First-principles data

formula & space group & case & method & remark & result \\
\hline
Ga3PAsSb & P3m1 & neutral P-on-As antisite, 24-atom cell & PBE+D3 & - & theoretical energy gap between occupied and unoccupied states 0.000 eV \\
ordered Mg0.6Zn0.4O & I4/mmm, #139 & In-for-Zn substitution (In(Zn)), 25% In doping & DFT (r2SCAN) & - & theoretical energy gap between occupied and unoccupied states 0.000 eV \\
ordered Sn0.5Si0.125Ge0.375 & P3m1, #156 & Ag-for-Sn substitution (Ag(Sn)) (site 4 of 4), on 1 of 16 sublattice sites & PBE+D3(BJ) & - & theoretical energy gap between occupied and unoccupied states 0.000 eV \\
ordered W0.5Mo0.5Se2 & P-6m2, #187 & Sb-for-W substitution (Sb(W)), on 1 of 4 sublattice sites & DFT (PBE) & - & theoretical energy gap between occupied and unoccupied states 0.000 eV \\
ordered Si0.5Ge0.375Sn0.125 & R3m, #160 & Mg-for-Sn substitution (Mg(Sn)), on 1 of 4 sublattice sites & DFT (PBE) & - & theoretical energy gap between occupied and unoccupied states 0.000 eV \\
WMoTe4 & P-6m2 & neutral W vacancy, 24-atom cell & DFT (r2SCAN) & - & theoretical energy gap between occupied and unoccupied states 0.000 eV \\
CGe3Si & R3m, #160 & - & DFT (PBEsol) & - & theoretical energy gap between occupied and unoccupied states 0.066 eV \\
BiSb5Te6 & P3m1, #156 & Si-for-Sb substitution (Si(Sb)) (site 3 of 5), on 1 of 15 sublattice sites & DFT (LDA) & - & theoretical energy gap between occupied and unoccupied states 0.000 eV \\
ordered Ge0.75Si0.25 & P3m1, #156 & In-for-Ge substitution (In(Ge)) (site 5 of 6), on 1 of 24 sublattice sites & DFT (PBEsol) & - & theoretical energy gap between occupied and unoccupied states 0.000 eV \\
NaScZn4As4 (sodium scandium zinc arsenide) & P-1, #2 & neutral Zn monovacancy (V(Zn)) (7-fold site), 30-site supercell & revPBE & - & theoretical energy gap between occupied and unoccupied states 0.000 eV \\
AsBaFZn & P4/nmm, #129 & Te-for-As substitution (Te(As)), 25% Te doping & DFT (PBEsol) & - & theoretical energy gap between occupied and unoccupied states 0.000 eV \\
In2AlGaTe4 & P3m1 & Ge substituting for Al, 1 in 4 & rev-vdW-DF2 & doubtful: the moment doesn't fit the electron count, so bands are partly filled on this k-mesh & theoretical energy gap between occupied and unoccupied states 0.000 eV \\
RbZn4As3 & P4/mmm & neutral H interstitial, 32-atom cell & DFT (PBEsol) & - & theoretical energy gap between occupied and unoccupied states 0.000 eV \\
InGaAl4Sb6 (indium gallium aluminum antimonide) & P3m1, #156 & neutral Al on the Sb site (Al(Sb)) (site 4 of 6), 36-site supercell & DFT (PBE) & - & theoretical energy gap between occupied and unoccupied states 0.000 eV \\
zincblende gallium(III) antimonide & - & Ge-for-Sb substitution (Ge(Sb)), 12.5% Ge doping & DFT (PBE) & - & theoretical energy gap between occupied and unoccupied states 0.000 eV \\
Al5As2N2P & R3m, #160 & neutral Al monovacancy (V(Al)) (site 5 of 5), 30-site supercell & DFT (r2SCAN) & - & theoretical energy gap between occupied and unoccupied states 0.000 eV \\
BaB6 (barium boride) & R-3m, #166 & neutral O interstitial defect (O(i)), (111)-oriented, in-plane biaxial strain of +3%, supercell size 28 atoms & DFT (PBEsol) & - & theoretical energy gap between occupied and unoccupied states 0.000 eV \\
C (carbon) & Fmmm, #69 & neutral O interstitial defect (O(i)), 48-site supercell & mBJ & - & theoretical energy gap between occupied and unoccupied states 0.000 eV \\
ordered CdS0.25Se0.75 & Cm, #8 & Bi-for-Se substitution (Bi(Se)) (site 1 of 3), on 1 of 12 sublattice sites & vdW-DF-cx & doubtful: the moment doesn't fit the electron count, so bands are partly filled on this k-mesh & theoretical energy gap between occupied and unoccupied states 0.000 eV \\
ordered GaTe0.25Se0.375S0.375 & P3m1, #156 & - & DFT (LDA) & - & theoretical energy gap between occupied and unoccupied states 0.077 eV \\
2H-molybdenum(IV) telluride & P6_3/mmc, #194 & Fe-for-Mo substitution (Fe(Mo)), on 1 of 8 sublattice sites & rVV10 & - & theoretical energy gap between occupied and unoccupied states 0.000 eV \\
Al5P3As2 & R3m & neutral Al-on-As antisite (site 2 of 2), 30-atom cell & DFT (PBEsol) & - & theoretical energy gap between occupied and unoccupied states 0.000 eV \\
ordered PbS0.5Se0.5 & P4/nmm, #129 & neutral S monovacancy (V(S)), 32-site supercell & rev-vdW-DF2 & - & theoretical energy gap between occupied and unoccupied states 0.000 eV \\
beta-trisilicon tetranitride & P6_3/m, #176 & neutral N self-interstitial (N(i)), 28-site supercell & HSE06@PBE & - & theoretical energy gap between occupied and unoccupied states 2.226 eV; net magnetic moment of the simulation cell (spin only) 1 Bohr magnetons; maximum local spin moment 0.162 Bohr magnetons \\
WMo3S8 & P-6m2 & Re substituting for Mo (site 2 of 2), 16.7% Re & DFT (LDA) & - & theoretical energy gap between occupied and unoccupied states 0.000 eV \\
B3 aluminium antimonide & - & Pb-for-Al substitution (Pb(Al)), 25% Pb doping & DFT (LDA) & - & theoretical energy gap between occupied and unoccupied states 0.000 eV \\
S3SeSnTi & P3m1, #156 & Sb-for-S substitution (Sb(S)) (site 1 of 3), doped at 1 in 12, biaxially strained by +1.6% in the (0001) plane & HSE06+D3(BJ) & - & theoretical energy gap between occupied and unoccupied states 0.000 eV; net magnetic moment of the simulation cell (spin only) 1 Bohr magnetons; maximum local spin moment 0.299 Bohr magnetons \\
ordered In0.8Al0.2P & Cm, #8 & Ge-for-P substitution (Ge(P)) (site 1 of 5), on 1 of 15 sublattice sites & DFT (LDA) & - & theoretical energy gap between occupied and unoccupied states 0.000 eV \\
ordered W0.5Mo0.5O3 & P4/nmm, #129 & - & DFT (PBE) & - & theoretical energy gap between occupied and unoccupied states 0.199 eV \\
alpha-trigermanium tetranitride & - & neutral N monovacancy (V(N)) (site 3 of 4), 28-site supercell & DFT (LDA) & - & theoretical energy gap between occupied and unoccupied states 0.000 eV \\
ordered Sn0.375Si0.125Ge0.5 & P3m1, #156 & - & PBE0 & doubtful: the step to a band edge, which was taken from another method's bands, may not hold here & theoretical energy gap between occupied and unoccupied states 0.000 eV \\
MgSiN2 & P3m1 & C substituting for N (4-fold site), 1 in 18 & hybrid DFT (HSE06) & - & theoretical energy gap between occupied and unoccupied states 0.000 eV; net magnetic moment of the simulation cell (spin only) 1 Bohr magnetons; maximum local spin moment 0.370 Bohr magnetons \\